Calculated properties

| compound | case | method | remark | result |
|---|---|---|---|---|
| zinc blende aluminum arsenide | arsenic-on-aluminum antisite, charge +2, atom: Al with 4 As at 2.44 to 2.52 Å, 4.1 Å from the defect | r2SCAN | - | ground-state q_Bader(Al) 1.98 e; shift in the QTAIM atomic charge of Al from its value in the defect-free crystal -0.01 e |
| cubic gallium phosphide | titanium at the gallium position | DD-RSH-CAM | this method missed its lab check on levels | 0–0 transition energy for hole capture starting from charge state -1 1.62 eV; Franck–Condon relaxation energy on hole trapping by the -1 charge state 0.14 eV; average phonon energy for hole capture in charge state -1 33 meV; lower limit on the Huang–Rhys factor for hole capture by a center of charge -1 4.1; classical energy barrier for hole capture by multiphonon emission at charge -1 4.04 eV; peak photon energy emitted if hole capture by the -1 charge state is radiative 1.49 eV |